Computed values

compound & system & theory & remark & result \\
\hline
the reaction SiH3Cl* → SiH2Cl* + H* on Si-terminated C54-TiSi2(111) precovered with 10.3 CH3 per nm² & 1.36 nm² cell & rev-vdW-DF2 & the layer has a lower arrangement that the search missed; the surface itself rearranges; counts from the reactant's rearranged layer; the top may be too high, as its layer is in a higher form than the reactant's; may include a further rebuilding of the surface; the barrier may be too low, as DFT didn't follow the whole path & Si-H separation at the saddle point for the dissociating bond 2.15 Å; magnitude of the TS imaginary frequency with the slab atoms held fixed 26 cm-1; Q$_{ads}$^TS (Bader, net) -0.84 e; ZPE difference between transition state and initial state -0.02 eV \\
short-circuited Mo(110)/ZrO$_2$(001)/Mo(110) capacitor with a polar Pca2_1 film & 8 cation planes thick, bcc Mo strained to fit the film, abrupt single-domain model, polarization counted from cubic fluorite, with 1/2 N added for each outermost cation at its top interface, polarized toward the top interface & RPBE on r²SCAN+rVV10 geometries & not checked against measurements; includes any change in the interface's reconstruction & energy change on adding nitrogen to the stoichiometric interface from N$_2$ at 0 K, no correction applied -1.22 eV per N added \\
zinc blende GaAs & substitutional N impurity at the As site neighboring a Ga vacancy ($\mathrm{N_{As}}$–$\mathrm{V_{Ga}}$), in its lowest form at each charge & hybrid DFT (HSE06) & the spin is unsure & defect level E(-1/-2) − E$_v$, hydrostatic strain with ΔV/V₀ = -1.5% 0.440 eV; defect level E(-1/-2) − E$_v$, hydrostatic strain with ΔV/V₀ = +1.5% 0.445 eV; charge transition level ε(-1/-2) relative to the VBM at +2% biaxial strain in the (001) plane, most favorable defect orientation 0.299 eV; ε(-1/-2) − E$_{VBM}$ for the lowest-energy orientation under [110] uniaxial stress at -1% strain 0.378 eV; ε(-1/-2) − E$_{VBM}$ for the lowest-energy orientation under [110] uniaxial stress at +1% strain 0.420 eV \\
Sn impurity at the coincidence-matched Ru(0001)/Ta(110) (bcc) heterointerface & one solute atom per 0.76 nm², matched at 6:5 surface cells, rotated by 19.5°, Ta strained by 0.2% and -1.8% & RPBE & the same calculation in r2SCAN missed its lab check; an idealized interface, with no sites tried inside the Ta; the conductor would break within itself first & change in ideal work of separation per segregant atom, Rice-Wang thermodynamic model, segregant on the Ru fracture surface (negative if embrittling) -1.96 eV \\
cubic Y$_2$O$_3$ & substitutional Zn impurity at the Y site ($\mathrm{Zn_{Y}}$), on the Y site with 6 O neighbours at a mean 2.28 Å, net spin 0 μB at charge -1 and 1 μB at charge -2 & DD-r²SCAN & it has rearranged away from the named sites; one charge is never the lowest (negative U) & ΔQ (-1/-2) 8.11 amu^½ Å; largest single-atom relaxation between charge states -1 and -2 0.93 Å \\
interfacial Pd in the Ru(0001)/Ti-TiN(111) coincidence interface (Ti-terminated TiN) & one solute atom per 1.01 nm², matched at 16:13 surface cells, rotated by 13.9°, TiN strained by 0.3% and 0.3% & RPBE & not checked against measurements; an idealized interface, with no sites tried inside the TiN & solute segregation energy to the lowest-energy site from a substitutional site in bulk Ru (negative if bound) -0.58 eV \\
Ti(0001) with 3.4 I/nm² on the terrace & etch step *TiI + *I → TiI2(g) (the Ti is an adatom, and takes I from the terrace), 1.19 nm² cell & r²SCAN+rVV10 & not checked against measurements; r2SCAN+rVV10's magnetism here may be an artefact; the open-shell product is less sure; the saddle may be that of another motion & overall barrier including desorption (largest rise from any state to a later one) 5.00 eV \\
amorphous In-Ga mixed oxide with a molar In-to-Ga ratio of 2:1 & O atom (bonded to 2 In and 1 Ga; to 2 In and 2 Ga without the defect; 3.26 Å from the defect) at two interstitial H from a split H2 (charge 0; as one H on metal and a hydroxyl; the metals nearest to either H are In at 1.7 Å, Ga at 2.5 Å, In at 2.7 Å, In at 2.8 Å and In at 3.0 Å) & HSE06 on r²SCAN geometries & such values missed their lab check; a learned potential made the glass; the sign means little, as η is near 1 & ¹⁷O C_Q 2.89 MHz \\